DFT results

* orthorhombic ZrTiSi4 in F222: DFT-PBEsol V/N 15.1 Å³/atom
* monoclinic In2AlGaAs3Sb in Pm: DFT (r2SCAN) V/N 27.1 Å³/atom